1. Hf1 Ni2 Sb1 in P6_3/mmc: PBEsol near-Fermi-level density of states (DOS, window half-width ≈ 0.2 eV) 0.693 states/eV per atom
2. VAsF in P3m1: MS2 near-Fermi-level density of states (DOS, window half-width ≈ 0.2 eV) 0.554 states/eV per atom
3. Co6 In1 N2 Sc1 in P4/mmm: PBEsol near-Fermi-level density of states (DOS, window half-width ≈ 0.2 eV) 0.652 states/eV per atom, spin polarisation near the Fermi level -19.20 %, maximum atom-resolved spin moment 0.911 μ_B
4. HfZrSi2 in Pmc21, +1.2% shear strain between [001] and [010]: PBE near-Fermi-level density of states (DOS, window half-width ≈ 0.2 eV) 0.254 states/eV per atom, E(ε) − E(0) 0.756 meV/atom, τ 1.151 GPa